Computed values

Crystal & Symmetry & System & Functional & Calculated band gap [eV] \\
\hline
orthorhombic Cs3H2F & Fmmm, No. 69 & - & HSE & 3.6 \\
rhombohedral PdPbBr6 & R-3m, No. 166 & - & HSE & 0.8 \\
tetragonal Ba2PtO2F2 & I4/mmm, No. 139 & - & r²SCAN & 0.0 \\
trigonal La3Y2LuO9 & P3m1, No. 156 & -2.25% (10-10) biaxial strain, out-of-plane dimension fixed & HSE12s & 5.2 \\